DFT results

Within DFT (r2SCAN), Al₄RhGe in I4₁/amd is found to have a ⟨V_Bader⟩(Rh) of 38.2 Å³, a ⟨V_Bader⟩(Al) of 8.6 Å³ and a ⟨V_Bader⟩(Ge) of 32.4 Å³.
Within DFT (r2SCAN), Sc₄SrSi₅O₁₇ in P2₁/m is found to have a ⟨V_Bader⟩(Sr) of 17.8 Å³, a ⟨V_Bader⟩(Sc) of 8.7 Å³, a ⟨V_Bader⟩(Si) of 2.7 Å³ and a ⟨V_Bader⟩(O) of 14.9 Å³.
Within DFT (r2SCAN), Zr₄C₂As in Cmcm is found to have a ⟨V_Bader⟩(Zr) of 14.4 Å³, a ⟨V_Bader⟩(C) of 15.5 Å³ and a ⟨V_Bader⟩(As) of 25.3 Å³.
Sr₂RbIO₆ in P2₁/c was studied in DFT (r2SCAN), where its ⟨V_Bader⟩(Rb) equals 24.1 Å³, its ⟨V_Bader⟩(Sr) equals 17.9 Å³, its ⟨V_Bader⟩(I) equals 8.4 Å³ and its ⟨V_Bader⟩(O) equals 15.7 Å³.
Within DFT (r2SCAN), NbLa₂LiO₆ in P2₁/c is found to have a ⟨V_Bader⟩(Li) of 3.1 Å³, a ⟨V_Bader⟩(La) of 17.9 Å³, a ⟨V_Bader⟩(Nb) of 8.6 Å³ and a ⟨V_Bader⟩(O) of 13.6 Å³.
Ga₂ZnPt₄Fe in P4/mmm was studied in DFT (r2SCAN), where its ⟨V_Bader⟩(Fe) equals 9.8 Å³, its ⟨V_Bader⟩(Pt) equals 18.6 Å³, its ⟨V_Bader⟩(Zn) equals 10.1 Å³ and its ⟨V_Bader⟩(Ga) equals 10.7 Å³.
Mg3(AsO4)2 in P21/c was studied in DFT (r2SCAN), where its ⟨V_Bader⟩(Mg) equals 5.0 Å³, its ⟨V_Bader⟩(As) equals 7.7 Å³ and its ⟨V_Bader⟩(O) equals 17.3 Å³.
KZnBe3F9 in P-6c2 was studied in DFT (r2SCAN), where its ⟨V_Bader⟩(K) equals 20.6 Å³, its ⟨V_Bader⟩(Zn) equals 8.4 Å³, its ⟨V_Bader⟩(Be) equals 1.3 Å³ and its ⟨V_Bader⟩(F) equals 15.4 Å³.
Within DFT (r2SCAN), Li2SrZn2Ge2 in R-3m is found to have a ⟨V_Bader⟩(Li) of 3.7 Å³, a ⟨V_Bader⟩(Sr) of 20.1 Å³, a ⟨V_Bader⟩(Zn) of 21.1 Å³ and a ⟨V_Bader⟩(Ge) of 33.0 Å³.
Within DFT (r2SCAN), AuAgTa in P4/nmm is found to have a ⟨V_Bader⟩(Ta) of 16.3 Å³, a ⟨V_Bader⟩(Ag) of 16.7 Å³ and a ⟨V_Bader⟩(Au) of 19.3 Å³.
Within r²SCAN+rVV10, AuCuCs₄P₂ in C2/m is found to have a ⟨V_Bader⟩(Cs) of 35.7 Å³, a ⟨V_Bader⟩(Cu) of 21.6 Å³, a ⟨V_Bader⟩(Au) of 30.6 Å³ and a ⟨V_Bader⟩(P) of 33.1 Å³.
LaInSn2 in P4/mmm was studied in DFT (r2SCAN), where its ⟨V_Bader⟩(La) equals 23.2 Å³, its ⟨V_Bader⟩(In) equals 26.6 Å³ and its ⟨V_Bader⟩(Sn) equals 30.0 Å³.
Within DFT (r2SCAN), OsRuAcSi₂ in I4̄m2 is found to have a ⟨V_Bader⟩(Ac) of 23.3 Å³, a ⟨V_Bader⟩(Ru) of 19.4 Å³, a ⟨V_Bader⟩(Os) of 22.8 Å³ and a ⟨V_Bader⟩(Si) of 14.8 Å³.
AlZn₄La₂Si₃ in P4̄m2 was studied in DFT (r2SCAN), where its ⟨V_Bader⟩(La) equals 22.2 Å³, its ⟨V_Bader⟩(Zn) equals 16.6 Å³, its ⟨V_Bader⟩(Al) equals 13.7 Å³ and its ⟨V_Bader⟩(Si) equals 21.4 Å³.
CoCeSb₂ in P4/nmm was studied in DFT (r2SCAN), where its ⟨V_Bader⟩(Ce) equals 21.1 Å³, its ⟨V_Bader⟩(Co) equals 14.3 Å³ and its ⟨V_Bader⟩(Sb) equals 29.1 Å³.
Within DFT (r2SCAN), NiMnV₆ in Pm3̄ is found to have a ⟨V_Bader⟩(V) of 11.5 Å³, a ⟨V_Bader⟩(Mn) of 15.9 Å³ and a ⟨V_Bader⟩(Ni) of 16.1 Å³.
Within r²SCAN+rVV10, Cs6NiSi2S8 in P-1 is found to have a ⟨V_Bader⟩(Cs) of 39.0 Å³, a ⟨V_Bader⟩(Ni) of 13.7 Å³, a ⟨V_Bader⟩(Si) of 5.8 Å³ and a ⟨V_Bader⟩(S) of 35.8 Å³.
Sn₂Au₉Ca₃ in Immm was studied in DFT (r2SCAN), where its ⟨V_Bader⟩(Ca) equals 14.0 Å³, its ⟨V_Bader⟩(Au) equals 24.7 Å³ and its ⟨V_Bader⟩(Sn) equals 20.4 Å³.
Ag₂Pd₃Y₃ in P6₃/mcm was studied in DFT (r2SCAN), where its ⟨V_Bader⟩(Y) equals 17.2 Å³, its ⟨V_Bader⟩(Pd) equals 27.0 Å³ and its ⟨V_Bader⟩(Ag) equals 19.7 Å³.
Within DFT (r2SCAN), AmLi₆O₆ in R3̄m is found to have a ⟨V_Bader⟩(Li) of 3.0 Å³, a ⟨V_Bader⟩(Am) of 13.9 Å³ and a ⟨V_Bader⟩(O) of 18.2 Å³.
Cu₄Zr₃Si₄ in Immm was studied in DFT (r2SCAN), where its ⟨V_Bader⟩(Zr) equals 14.0 Å³, its ⟨V_Bader⟩(Cu) equals 13.2 Å³ and its ⟨V_Bader⟩(Si) equals 17.2 Å³.
Sc4C2TeS in P-6m2 was studied in DFT (r2SCAN), where its ⟨V_Bader⟩(Sc) equals 10.2 Å³, its ⟨V_Bader⟩(C) equals 18.9 Å³, its ⟨V_Bader⟩(Te) equals 31.2 Å³ and its ⟨V_Bader⟩(S) equals 24.1 Å³.
Within DFT (r2SCAN), SrMg2Cu9 in P63/mmc is found to have a ⟨V_Bader⟩(Sr) of 16.5 Å³, a ⟨V_Bader⟩(Mg) of 6.6 Å³ and a ⟨V_Bader⟩(Cu) of 16.4 Å³.
Sr2PdAlO6 in R-3m was studied in DFT (r2SCAN), where its ⟨V_Bader⟩(Sr) equals 16.1 Å³, its ⟨V_Bader⟩(Pd) equals 10.1 Å³, its ⟨V_Bader⟩(Al) equals 3.1 Å³ and its ⟨V_Bader⟩(O) equals 12.7 Å³.
Within r²SCAN+rVV10, RhTl₂RbBr₆ in P2₁/c is found to have a ⟨V_Bader⟩(Rb) of 28.4 Å³, a ⟨V_Bader⟩(Tl) of 31.9 Å³, a ⟨V_Bader⟩(Rh) of 14.6 Å³ and a ⟨V_Bader⟩(Br) of 35.1 Å³.
Within DFT (r2SCAN), TiV8 in I4/mmm is found to have a ⟨V_Bader⟩(Ti) of 11.4 Å³ and a ⟨V_Bader⟩(V) of 14.2 Å³.
Within DFT (r2SCAN), SnCeNa in P6₃/mmc is found to have a ⟨V_Bader⟩(Na) of 10.9 Å³, a ⟨V_Bader⟩(Ce) of 27.1 Å³ and a ⟨V_Bader⟩(Sn) of 51.1 Å³.
Within DFT (r2SCAN), Sc₂GeP in Cmcm is found to have a ⟨V_Bader⟩(Sc) of 11.2 Å³, a ⟨V_Bader⟩(Ge) of 25.4 Å³ and a ⟨V_Bader⟩(P) of 28.3 Å³.
Within DFT (r2SCAN), ZnSc₃O in P6₃/m is found to have a ⟨V_Bader⟩(Sc) of 12.9 Å³, a ⟨V_Bader⟩(Zn) of 32.9 Å³ and a ⟨V_Bader⟩(O) of 11.5 Å³.
Within r²SCAN+U, Mn₃Si₃O₁₀ in C2/c is found to have a ⟨V_Bader⟩(Mn) of 9.3 Å³, a ⟨V_Bader⟩(Si) of 2.8 Å³ and a ⟨V_Bader⟩(O) of 15.1 Å³.
Within r²SCAN+rVV10, K2LiTlSb2 in Ibam is found to have a ⟨V_Bader⟩(K) of 24.0 Å³, a ⟨V_Bader⟩(Li) of 4.3 Å³, a ⟨V_Bader⟩(Tl) of 28.9 Å³ and a ⟨V_Bader⟩(Sb) of 55.4 Å³.
Mn4ZnSiC2 in P-6m2 was studied in DFT (r2SCAN), where its ⟨V_Bader⟩(Mn) equals 9.6 Å³, its ⟨V_Bader⟩(Zn) equals 15.5 Å³, its ⟨V_Bader⟩(Si) equals 15.2 Å³ and its ⟨V_Bader⟩(C) equals 9.1 Å³.